Q: What does r²SCAN give for Mn₂Ni₉Al (P4/mmm)?
A: The net magnetization is 0.99 μB/atom.

Task: estimate the r²SCAN result for ScRuZn (Imma).
Answer: ρλ along the worst axis 12.5 ×10⁻¹⁶ Ω m² and current spin polarization -17 %

Q: What does r²SCAN give for V₂Ru (I4/mmm)?
A: The Drude plasma energy ħΩ_p is 5.72 eV, the √⟨v_F²⟩ is 5.01 ×10⁵ m/s, the bulk resistivity × electron mean free path is 8.24 ×10⁻¹⁶ Ω m², the minimum plasma frequency is 5.26 eV, the maximum Drude plasma frequency is 5.94 eV and the ρλ along the most favorable axis is 7.74 ×10⁻¹⁶ Ω m².

Task: estimate the r²SCAN result for BaMgAg₄In₂ (R3̄m).
Answer: V/N 23.8 Å^3/atom

Task: estimate the r²SCAN result for Ca₃Pd (Cmcm).
Answer: number of 4d electrons per palladium atom in filled states 9.7 and occupied Pd 4d band centre relative to EF -3.04 eV

Task: estimate the r2SCAN+rVV10 result for Rb4Ce3PuS8 (R-3m).
Answer: number of 5f electrons per plutonium atom in filled states 5.3, occupied Pu 5f band center relative to the valence band maximum -1.17 eV, number of 3p electrons per sulfur atom in filled states 4.8 and occupied S 3p band center relative to the valence band maximum -3.08 eV

Task: estimate the r2SCAN+rVV10 result for Pb₂HgCrO₆ (P1̄).
Answer: elastic constant C44 2.9 GPa, elastic constant C55 19.7 GPa, elastic constant C66 12.9 GPa, elastic constant C14 -1.2 GPa, elastic constant C15 3.7 GPa and elastic constant C16 -13.7 GPa

Q: What does r²SCAN give for ScPtP (Pnma)?
A: The interband ε2 at 0.5 eV is 21, the interband ε2 at 0.75 eV is 17, the interband ε2 at 1 eV is 14, the interband ε2 at 1.25 eV is 14, the interband ε2 at 1.5 eV is 17 and the interband ε2 at 2 eV is 21.